First-principles data

When CsCl-type FeV(110) (slab thickness = 8.0 Å) is calculated with PET-OMat-S (machine-learned potential), the surface formation energy is 2.39 J m⁻². When hcp Ru(10-10) (slab thickness = 11.6 Å) is calculated with optB88-vdW, the surface formation energy is 3.19 J m⁻². When SnMg2(10-10) (P-62m, No. 189) (slab thickness = 19.4 Å) is calculated with AM05 (remark: doubtful: it includes the strain energy of another functional's geometry), the surface formation energy is 0.66 J m⁻². We ran rigid-ion Morse (force field) on ordered Mg0.6Zn0.4O(010) (Immm, No. 71) (slab thickness = 8.6 Å) and found that its surface formation energy is 1.07 J m⁻². We ran PW91 on delta-WC(11-20) (slab thickness = 8.8 Å) (remark: doubtful: it includes the strain energy of another functional's geometry) and found that its surface formation energy is 3.74 J m⁻². Experimentally, WC (P-6m2) has a mean surface energy of 2.8 J/m². We ran DFT (LDA) on rh-In2O3(0001) (slab thickness = 4.8 Å) and found that its surface formation energy is 1.52 J m⁻². We ran DFT-PBEsol on the (100) surface of Hg5STe4 (Imm2) (4.5 Å film) and found that its surface formation energy is 0.14 J m⁻². When PbGeCSi(11-20) (R3m, No. 160) (slab thickness = 7.7 Å) is calculated with DFT-PBE, the surface formation energy is 0.76 J m⁻². We ran SevenNet-0 (machine-learned potential) on Co4Fe(110) (I4/mmm, No. 139) (slab thickness = 5.3 Å) and found that its surface formation energy is 2.37 J m⁻². We ran DFT (r2SCAN) on the (10-10) surface of eta-MgZn2 (P63/mmc) (8.9 Å film) and found that its surface formation energy is 0.90 J m⁻². When the (100) surface of Sr2HfTiO6 (I4/m) (8.3 Å film) is calculated with PBEsol+U (remark: doubtful: it includes the strain energy of another functional's geometry), the surface formation energy is 1.38 J m⁻². We ran DFT-PBEsol on ordered GaP0.4As0.6(010) (Cm, No. 8) (slab thickness = 3.9 Å) and found that its surface formation energy is 0.61 J m⁻².